First-principles data

Q: What does HISS give for O on As's site with added H near the interface of Al2O3 on As-terminated In0.5Ga0.5As(001) (4.4 Å beneath the top (001) surface of In$_{0.5}$Ga$_{0.5}$As, As-terminated, in contact with Al$_2$O$_3$, interface 1) (remark: one site in one model; a metastable level in HSE06; its depth differs with its charge; the same calculation in HSE06 missed its lab check)?
A: The thermodynamic charge-state transition energy (+2/+1) from the valence band top of In$_{0.5}$Ga$_{0.5}$As is 0.38 eV.